Simulation summary

* amorphous InGaZnO4 (cooled at 3 K/ps), interstitial H (charge 0; as H on metal; nearest metals Zn at 1.8 Å, Ga at 2.7 Å, Zn at 2.8 Å, Ga at 3.1 Å and Ga at 3.2 Å): HSE06 on r2SCAN geometries (remark: not checked against measurements; a learned potential made the glass; this form is never the stable one in HSE06) square root of the second central moment of the full EPR spectrum due to In, Ga and H hyperfine interactions 21.8 mT, standard deviation of the full EPR spectrum due to In, Ga and H hyperfine splittings excluding the largest-contributing nucleus 2.6 mT, participation ratio P of the spin distribution (~170-atom cell, whole cell = 1) 0.021